DFT results

Formula & System & Functional & Remark & Result \\
\hline
the first intermediate in the aqueous cleavage of the Si-H bond of Si-H at a corner of a ten-atom cage cut from silicon and capped with H, as on a (111) face (a cluster model of silicon) by water (helped by NH3) & 3 further explicit waters, etchant at 1 mol/L, associative path; at this point: adduct & ωB97M-V/SMD//B3LYP-D4 & - & Si-H Wiberg bond order (bond to the leaving group) 0.90; intrinsic atomic orbital charge on the central Si 0.51 e; intrinsic atomic orbital charge on the leaving H -0.15 e; Si-O Wiberg bond order (new bond) 0.48 \\
first transition state in the aqueous cleavage of the Si-H bond of Si-H on the dimer of a nine-atom cage cut from Si(100) and capped with H (a cluster model of silicon) by OH⁻ with N(CH3)4⁺ & 3 further explicit waters, etchant at 1 mol/L, its parts already together, associative path; at this point: Si-O forms & ωB97M-V/SMD//B3LYP-D4 & - & Si-H Wiberg bond order (bond to the leaving group) 0.93; intrinsic atomic orbital charge on the central Si 0.18 e; intrinsic atomic orbital charge on the leaving H -0.10 e; Si-O Wiberg bond order (forming bond) 0.13 \\
the first transition state in the aqueous cleavage of the Si-H bond of Si-H at a corner of a ten-atom cage cut from silicon and capped with H, as on a (111) face (a cluster model of silicon) by OH⁻ with N(CH3)4⁺ & 3 further explicit waters, etchant at 1 mol/L, its parts already together, associative path; at this point: Si-O forms & ωB97M-V/SMD//B3LYP-D4 & - & Si-H Wiberg bond order (bond to the leaving group) 0.94; intrinsic atomic orbital charge on the central Si 0.17 e; intrinsic atomic orbital charge on the leaving H -0.10 e; Si-O Wiberg bond order (forming bond) 0.11 \\
second transition state in the aqueous cleavage of the Si-H bond of Si(SiH3)(OH)2-H (a cluster model of silicon) by water (helped by NH3) & 3 further explicit waters, etchant at 1 mol/L, associative path; at this point: Si-H breaks and H transfer & ωB97M-V/SMD//B3LYP-D4 & - & Si-H Wiberg bond order (bond to the leaving group) 0.23; intrinsic atomic orbital charge on the central Si 1.44 e; intrinsic atomic orbital charge on the leaving H -0.35 e \\
second transition state in the aqueous oxidation of the Si-H bond of Si(OH)-H on an edge of a ten-atom cage cut from silicon and capped with H, as on a (100) face (a cluster model of silicon) by H2O2 with HF & 3 further explicit waters, etchant at 1 mol/L, its parts already together, multistep oxidation; at this point: H-O forms, Si-H breaks, O-O breaks and 2 H transfers & ωB97M-V/SMD//B3LYP-D4 & - & Si-H Wiberg bond order (bond to the leaving group) 0.63; intrinsic atomic orbital charge on the central Si 0.86 e; intrinsic atomic orbital charge on the leaving H -0.19 e \\
second transition state in the aqueous cleavage of the Si-H bond of Si(SiH3)3-H (a cluster model of silicon) by F⁻ & 6 further explicit waters, etchant at 1 mol/L, associative path; at this point: Si-H breaks and H transfer & ωB97M-V/SMD//B3LYP-D4 & - & Si-H Wiberg bond order (bond to the leaving group) 0.11; intrinsic atomic orbital charge on the central Si 0.50 e; intrinsic atomic orbital charge on the leaving H -0.21 e \\
intermediate in the aqueous cleavage of the Si-H bond of SiH(SiH3)2-H (a cluster model of silicon) by water & 6 further explicit waters, in pure water, associative path; at this point: adduct & ωB97M-V/SMD//B3LYP-D4 & - & Si-H Wiberg bond order (bond to the leaving group) 0.65; intrinsic atomic orbital charge on the central Si 0.42 e; intrinsic atomic orbital charge on the leaving H -0.30 e; Si-O Wiberg bond order (new bond) 0.38 \\
first transition state in the aqueous cleavage of the Si-H bond of Si(SiH3)3-H (a cluster model of silicon) by F⁻ & no further explicit waters, etchant at 1 mol/L, associative path; at this point: Si-F forms & ωB97M-V/SMD//B3LYP-D4 & the vibrations don't confirm a saddle & Si-H Wiberg bond order (bond to the leaving group) 0.95; intrinsic atomic orbital charge on the central Si 0.12 e; intrinsic atomic orbital charge on the leaving H -0.11 e; Si-F Wiberg bond order (forming bond) 0.07 \\